First-principles data

Cs2ZnSbH (P21/m); GGA-PBEsol; volume 34.3 Å³ per atom